With B3LYP-D4/C-PCM with no outer waters, we obtain for [Ga(C3H4N2)(OH)(H2O)4]2+ (solvent: water) (octahedral, singlet, ligand bound by 1 ring N, protonated at ring N; ligand, in any protonation state: pyrazole) a harmonic wavenumber of the highest-frequency mode of 3815 1/cm.
Calculations on the [MoO2F4]²⁻ dianion in the aqueous phase (octahedral, S = 0) with B3LYP-D4/C-PCM with no outer waters yield a harmonic wavenumber of the highest-frequency mode of 944 1/cm.
Calculations on [Sb(C2H6O7P2)(OH)(H2O)] in aqueous solution (seesaw, singlet, ligand bound by 2 phosphoryl O, protonated at alcohol O and phosphoryl O ×2; ligand, in any protonation state: 1-hydroxyethane-1,1-diphosphonate) with B3LYP-D4/C-PCM with no outer waters yield a harmonic wavenumber of the highest-frequency mode of 3802 1/cm.
With B3LYP-D4/C-PCM with no outer waters, we obtain for aqueous [Ga(H2PO4)(OH)(H2O)4]⁺ (octahedral, singlet, ligand bound by 1 phosphoryl O, protonated at phosphoryl O ×2; ligand, in any protonation state: phosphate) a harmonic wavenumber of the highest-frequency mode of 3820 1/cm.